Simulation summary

r2SCAN predicts that tetragonal Sr2Ir3ZnGa4 [#115] has a per-atom electron population of the occupied Ir(5d) states of 8.3, a DOS-weighted average of E − EF over occupied Ir 5d states of -2.45 eV, a per-atom electron population of the occupied Zn(3d) states of 9.9, a DOS-weighted average of E − EF over occupied Zn 3d states of -7.71 eV, a per-atom electron population of the occupied Ga(4s) states of 1.3 and a DOS-weighted average of E − EF over occupied Ga 4s states of -6.86 eV.

r²SCAN+rVV10 gives orthorhombic Rb3SbS4 [#62] a per-atom electron population of the occupied Rb(4p) states of 6.0, a VBM-referenced center of mass of the occupied Rb 4p partial DOS of -9.87 eV, a per-atom electron population of the occupied Sb(5s) states of 1.3, a VBM-referenced center of mass of the occupied Sb 5s partial DOS of -10.16 eV, a per-atom electron population of the occupied Sb(5p) states of 2.5 and a per-atom electron population of the occupied S(3p) states of 4.9.

r2SCAN gives tetragonal SrNi4B4 [#86] a per-atom electron population of the occupied Ni(3d) states of 8.7, a DOS-weighted average of E − EF over occupied Ni 3d states of -2.67 eV, a per-atom electron population of the occupied B(2p) states of 2.7 and a DOS-weighted average of E − EF over occupied B 2p states of -4.17 eV.

r2SCAN gives monoclinic TiNb3V [#11] a per-atom electron population of the occupied Ti(3d) states of 2.8, a DOS-weighted average of E − EF over occupied Ti 3d states of -1.34 eV, a per-atom electron population of the occupied Nb(4d) states of 4.4, a DOS-weighted average of E − EF over occupied Nb 4d states of -1.69 eV, a per-atom electron population of the occupied V(3d) states of 3.8 and a DOS-weighted average of E − EF over occupied V 3d states of -1.33 eV.